DFT results

We ran HSE06 on a CaAg2GeS4(100) slab (I222) (6.8 Å film) and found that its surface energy is 0.22 J/m².

When a CaRuAsF(100) slab (P4/nmm) (4.0 Å film) is calculated with vdW-DF, the ionization energy is 3.94 eV.

We ran EAM (force field) on MgZr3 (Pmmn) and found that its bulk modulus is 110 GPa.

When the neutral oxygen vacancy (V_O) (site 1 of 2) in K4RhO5 (I4) (30-atom cell) is calculated with PBEsol (remark: doubtful), the calculated widest gap near the Fermi level is 0.377 eV.